Calculated properties

| formula | space group | case | method | remark | result |
|---|---|---|---|---|---|
| α-Al₂O₃ | - | carbon-gallium pair (C_Al–Ga_Al), charge +3, C1 symmetry, atom: the defect's C, with 3 O as neighbours | r2SCAN | - | on-site force constant along the stiffest axis (all other atoms fixed) 68.0 eV/Å²; on-site IFC (intermediate axis, other atoms fixed) 64.9 eV/Å²; minimum principal value of the onsite force-constant tensor Φii (all other atoms clamped) 23.8 eV/Å² |
| baddeleyite (ZrO₂) | - | oxygen-site carbon (C_O), 3-fold Zr-coordinated O site, mean distance 2.09 Å, total magnetic moment 1 μB for q = +1 and 0 μB for q = 0, metastable configuration for q = 0 | r2SCAN | one charge is never the lowest (negative U); such energies were too low in their lab check | vertical emission energy for radiative electron capture at charge state +1 0.46 eV; vertical optical transition energy for electron ionization at q = 0 2.42 eV |
| amorphous In-Ga-Zn oxide (In:Ga:Zn = 1:3:6) | - | Zn atom (bonded to 5 O at 1.93 to 2.41 Å), defect-free, quenched sample 6 | r2SCAN | such values missed their lab check; a learned potential made the glass | zinc-67 quadrupolar coupling C_Q 18.0 MHz; EFG tensor asymmetry 0.71 |
| aqueous-phase deprotonation step [Au(C₂H₃O₂)(H₂O)] → [Au(C₂H₃O₂)(OH)]⁻ + H⁺ | - | ligand, in any protonation state: acetate | r2SCAN-D4/SMD//B3LYP-D4 with no outer waters and a literature proton hydration energy | the same calculation in ωB97M-V/SMD missed its lab check; the method's mean absolute error on like measurements is 4.0 log units | acid dissociation exponent at 25 °C 3.5 |
| silicon dangling bond back-bonded to three silicon atoms near the interface of HfSiO₄ with Si(001) | - | 0.6 Å into the Si from interface 1, the upper (001) face of Si against HfSiO4, total charge -1, reaction: Si-H + H in a bond of the channel → bare Si + H2 | r2SCAN | one path at one site in one model; the bonds that change differ from those named; the same calculation in HSE06 missed its lab check | forward activation energy 0.82 eV; energy of the transition state relative to the final state 0.84 eV; energy difference between final and initial states, E_f − Ei -0.02 eV |
| reaction Ir(acac)3(g) + 3/4 CH3OH(g) → Ir(s) + 3 Hacac(g) + 3/4 CO(g) | - | Hacac: acetylacetone (enol), acac: acetylacetonate | r2SCAN+rVV10//rev-vdW-DF2 | this method missed its lab check, putting depositions too far uphill | reaction energy without zero-point or thermal corrections 0.09 eV; Gibbs reaction energy at 200 °C, all gases at 1 bar each -1.88 eV; Gibbs reaction energy at 300 °C, all gases at 1 bar each -2.24 eV; Gibbs reaction energy at 400 °C, all gases at 1 bar each -2.60 eV |
| Ga-Zn-O in the amorphous phase (Ga:Zn at. ratio 1:2) | - | Zn atom (bonded to 3 O; to 4 O without the defect; 2.41 Å from the defect) at an O vacancy (charge +2; the missing O was bonded to 1 Ga and 2 Zn; nearest metals Zn at 2.4 Å, Ga at 2.4 Å, Zn at 3.0 Å, Zn at 3.2 Å and Zn at 3.5 Å) | HSE06 on r2SCAN geometries | such values missed their lab check; a learned potential made the glass | zinc-67 quadrupolar coupling C_Q 58.1 MHz |
| amorphous mixed oxide of indium, gallium and zinc in the atomic proportions 3:1:1 | - | O atom (bonded to 3 In at 2.06 to 2.17 Å), quenched sample no. 7, free of defects | HSE06 on r2SCAN geometries | such values missed their lab check; a learned potential made the glass | ¹⁷O C_Q 3.25 MHz |
| adsorbate-free β-Ga₂O₃(010) | - | surface Ga atom (bonded to 5 O; 1.8 Å below the adsorbate-free surface's top heavy atom) beside reacted WF6 (split into F5W (on Ga and O) and F (on Ga)), surface concentration Γ = 0.73 nm⁻² | PBEsol ΔSCF on r2SCAN+rVV10 geometries | its lab check passed, but had no case like this; the surface is metastable, as it has a lower form; other products may be lower | ΔEB(Ga 2p3/2) relative to the substrate line 0.36 eV |
| CH3CH2I adsorbed on Rh(111) precovered with 1.9 (MeCp) per nm² | - | 1.57 nm² cell | optB88-vdW//rev-vdW-DF2 | the same calculation in rev-vdW-DF2 missed its lab check on clean surfaces; the clean surface's cell may differ in width | ΔE_ads relative to the clean surface (positive = weaker adsorption) 0.14 eV |
| non-crystalline InGaZnO₄ with OH, rearranged, then with added HF at an areal density of 5.2 nm⁻² | - | recoil ejection of Zn(OH2) from the surface, 14.45 eV kick of the Zn(OH₂) group as a whole away from the surface along its normal, attached through 2 Zn-O and 2 Zn-F bonds, Zn 2.09 Å below the topmost atom, 1.16 nm² cell at 0 K, one trajectory, fragment = kicked atoms with any co-departing ligands, minus dropped ones | r2SCAN molecular dynamics | may be off, as the trajectory didn't conserve energy well; a learned potential made the glass | vertical rise of the escaping fragment at 8.8 fs 0.51 Å; vertical rise of the escaping fragment at 17.8 fs 1.01 Å; vertical rise of the escaping fragment at 28.3 fs 1.55 Å; vertical rise of the escaping fragment at 38.8 fs 2.03 Å; vertical rise of the escaping fragment at 52.3 fs 2.55 Å; vertical rise of the escaping fragment at 68.8 fs 3.03 Å |
| α-cristobalite SiO₂(101) containing 4.9 Si–H bonds per nm² | - | C atom (in C2H5O2; bonded to H, 2 O and C) of reacted acetic acid (turned into C2H5O2 (with H from the slab, on Si)), surface concentration Γ = 0.61 nm⁻² | r2SCAN ΔSCF on r2SCAN+rVV10 geometries | its lab check passed, but had no case like this; other products may be lower | binding energy Eb of the carbon 1s level with respect to the vacuum level of the surface without adsorbates (calibrated to one measured line) 293.56 eV |
| CH3OH adsorbed on Mo(110) precovered with 1.1 PhMe per nm² | - | lateral cell area: 1.75 nm² | optB88-vdW//rev-vdW-DF2 | the same calculation in rev-vdW-DF2 missed its lab check on clean surfaces | binding energy to the surface (negative if bound) -0.79 eV |
| aqueous conversion of [VO(C3H3O4)(C3H4O4)(OH)]⁺ (octahedral, singlet, ligand bound by 4 carboxyl O, protonated at carboxyl O ×3) to [VO(C3H3O4)(C3H4O4)(OH)(H2O)2]⁺ (octahedral, singlet, ligand bound by 2 carboxyl O, protonated at carboxyl O ×3) | - | balanced by liquid water; ligand, in any protonation state: malonate | ωB97M-V/SMD//B3LYP-D4 with 12 explicit outer waters and a learned potential's vibrations | not checked against measurements; unsure by about 10 kJ/mol; a species often fell apart among outer waters | standard Gibbs energy difference (products − reactants) at 25 °C 8.0 kJ mol⁻¹ |
| amorphous mixed oxide of indium, gallium and zinc in the atomic proportions 10:1:1 | - | O atom (bonded to 3 In; 3.15 Å from the defect) at an O vacancy (charge +2; the missing O was bonded to 3 In and 1 Ga; nearest metals Ga at 2.0 Å, In at 2.3 Å, In at 2.4 Å, In at 2.9 Å and In at 3.5 Å) | r2SCAN | such values missed their lab check; a learned potential made the glass; includes a lasting rearrangement of the glass | ¹⁷O C_Q 5.38 MHz; EFG tensor asymmetry 0.52 |
| the aqueous cleavage of the Si-N bond of Si(CH3)3-NHSiH3 (a cluster model of SiCN) by H2PO4⁻ | - | 3 further explicit waters, etchant at 1 mol/L, direct path with no adduct | r2SCAN-D4/SMD//B3LYP-D4 | this method missed its lab check; ωB97M-V's Si-N barriers are far below those from measured etch rates | Δ‡G at 25 °C (greatest increase from the reactants or any preceding local minimum) 85.0 kJ mol⁻¹; base-10 logarithm of the per-bond Eyring rate in s⁻¹ at 25 °C and an etchant concentration of 1 mol L⁻¹ -2.1 |
| the second transition state in the aqueous cleavage of the Si-O bond of Si(CH3)2(OH)-OSi(OH)3 (a cluster model of a low-k organosilicate) by HF2⁻ with NH4⁺ | - | 3 further explicit waters, etchant at 1 mol/L, its parts already together, associative path; at this point: Si-O breaks and H transfer | B3LYP-D4/C-PCM | - | r(Si–O_leaving) 2.062 Å; imaginary-mode frequency νi (magnitude) 630 cm⁻¹ |
| Al diffusion along the Σ19 (331)[1-10] symmetric tilt grain boundary in fcc Cu | - | - | r2SCAN | this method missed its lab check | E(substitutional Al) − E(most stable Al state there) 0.00 eV; excess energy of the Al_Cu–V_Cu defect complex over the most favorable Al state there 0.74 eV; energy difference between the Al interstitial or interstitialcy and the most stable state of Al there 0.78 eV |
| bare tetragonal SrTiO3(001), SrO-ended | - | ordered monolayer of the thiol C8H18S (R-SH → RS* + H*, R = octyl, H* on a surface anion), molecules packed at 4.95 per nm², 3 to a cell | optB88-vdW on rev-vdW-DF2 geometries | not checked against measurements; protons moved, so the layer isn't quite the equation's product | energy change per molecule on reaction of the gas with the uncoated surface (negative if energy is released) -2.05 eV |
| Ge(100)-2×1 saturated with one SH and one H per dimer (SH groups aligned on one side of the row) | - | band of the S-H stretch of weakly hydrogen-bonded SH bonded to Ge (one mode per cell) at the reacting site after the step S-H* + MoO2Cl2 → S-MoO2Cl* + HCl, A_cell = 1.3 nm² | rev-vdW-DF2 | the product may have lower forms | harmonic wavenumber 2494 cm⁻¹ |
| heavily Mg-doped GaAlAs₂ (P-4m2) with 3.12% substitution on the Ga sublattice (3.4×10²⁰ cm⁻³) | - | neutral dopants arranged periodically in an ordered alloy, fixed undoped r2SCAN cell, without spin-orbit interaction | r2SCAN | the same calculation in HSE06 missed its lab check | ΔEBM (pristine host, rigid-band model, equal hole density) 0.169 eV; rigid-band optical mass of the undoped host at the same hole density 0.467 m0; unscreened plasma energy Ep for an equal density of holes in the frozen band structure of the undoped crystal 1.00 eV |
| Ti | P6₃/mmc, #194 | rhodium diffusion via vacancies, substitutional on the Ti site, paired with V_Ti | PBEsol on r2SCAN geometries | not checked against measurements; a lower path may be missing | 3D migration barrier 0.71 eV; maximum saddle-point energy of the dopant-moving jumps, with the lowest dopant–vacancy pair as zero 0.71 eV |
| ferroelectric orthorhombic HfO₂ | - | hafnium-site tungsten (W_Hf), charge 0, spin 1, about C1 symmetry, nucleus: W with 7 O at 2.04 to 2.25 Å, part of the defect and with the most spin | r2SCAN on HSE06 geometries | the electron may be partly the host's own | N↑ − N↓ in the atom's Voronoi cell 1.490 electrons |
| In-Zn-O in the amorphous phase (In:Zn at. ratio 1:1) | - | O atom (neighbours Zn at 1.92 Å (which has 4 O), In at 2.16 Å (6 O), In at 2.26 Å (5 O), In at 2.28 Å (6 O)), quenched sample no. 7, free of defects, convolved with a 1 eV broadening function, energies calibrated on the observed peak of ZnO | r2SCAN with half a core hole | not checked against measurements; a learned potential made the glass | O K-edge σ_abs at peak 1 of 3 1.31 Mb; O K-edge XANES peak height (absolute cross section, 2nd of 3 peaks) 0.80 Mb; O K-edge XANES peak cross-section (peak 3 of 3) 0.48 Mb |
| InP | - | phosphorus-vacancy pair (P_In–Vac_In), charge 0, spin 1/2, about Cs symmetry, nucleus: P with 4 In at 2.56 to 2.57 Å, 4.06 Å from the atom with the most spin | PBEsol on HSE06 geometries | a lower, rearranged state exists; the isotropic part lacks core polarization; in a test radical the isotropic part was over 25% off the all-electron value | ³¹P isotropic hyperfine interaction a_iso 27.0 MHz; anisotropic part of the ³¹P hyperfine tensor, (A∥ − a_iso)/2 15.9 MHz |
| gas-phase ligand exchange VOCl₃ + (CH₃)₂NNH₂ → VO(CH₃N(CH₃)NH)Cl₂ + HCl | - | - | transition-state theory with Eckart tunneling on PBE0-D3(BJ)//ωB97X-D3(BJ) | the same calculation in ωB97M-V missed its lab check on rates; overstated, as the saddle lies below the reactants | log10 k at 100 °C (high-pressure limit, k in cm³ molecule⁻¹ s⁻¹) -13.8; log10 k at 200 °C (high-pressure limit, k in cm³ molecule⁻¹ s⁻¹) -14.2; log10 k at 300 °C (high-pressure limit, k in cm³ molecule⁻¹ s⁻¹) -14.4; log10 k at 400 °C (high-pressure limit, k in cm³ molecule⁻¹ s⁻¹) -14.6 |
| fluorinated (111)-oriented slab of bixbyite In₂O₃ with 3.4 × 10¹⁴ fluorine atoms per cm² | - | ligand transfer F* + HCOOH → HCOO* + HF, which hands HCOO to a top In atom (originally bonded to 3 O and 3 F), A = 1.78 nm² per surface cell | ωB97M-V//r2SCAN+rVV10 | not checked against measurements; the ligand ends on another atom | ΔE_rxn (separated reactants → separated products) -0.60 eV |
| interstitial O near the a-ZrO₂/a-Al₂O₃ interface | - | at a depth of 1.5 Å in amorphous Al₂O₃ from interface 1, first shell of 1 Al + 3 Zr for defect charge +2 and 3 Al + 1 Zr for -2 | HSE06 | one site in one model | net spin magnetic moment in charge state -1 1 μ_B; distance from the O atom to its nearest bonded neighbor, Al, in the -1 charge state 1.971 Å; intrinsic atomic orbital charge, O atom, q = -1 -0.48 e; Hirshfeld spin population of the most spin-polarized atom, O, charge state -1 0.77 μ_B |
| one N atom on free-standing monolayer 1H-MoS2 with two S vacancies, one in each face and as close as they can be | - | at the transition state for passing through | rev-vdW-DF2 on r2SCAN+rVV10 geometries | bonds of the sheet break open | total m_spin 1 μ_B |
| tetragonal perovskite BaTiO₃ | - | barium-site erbium (Er_Ba) | HSE06 | the perfect host is probably unstable at 0 K; a further charge may be stable; this method missed its lab check | max. stable charge state q 1 e; lowest charge state that is stable 0.00 e |
| Si₀.₅Ge₀.₅(100)-p(2×2) (clean, asymmetric-dimer model) | - | Al atom (bonded to 3 Cl, and to Ge of the surface) of intact adsorbed AlCl3, surface concentration Γ = 0.82 nm⁻² | r2SCAN on r2SCAN+rVV10 geometries | one random arrangement of the alloy | Q_Bader of Al (ground state) 2.25 e; final-state Bader charge of Al, including the core-hole charge 1.83 e; Bader electron gain ΔN of the adsorbate in response to core ionization (overestimates the transferred charge) 0.93 |
| rock-salt ZnO co-doped with 8.33 at.% Na and 8.33 at.% Ga (cation basis) | - | relaxed lattice parameters and positions (zero stress), one Zn₄₀Na₄Ga₄O₄₈ SQS, no configurational averaging | PBEsol | the same calculation in r2SCAN+rVV10 missed its lab check | relative energy with respect to the wurtzite phase 133.4 meV per formula unit |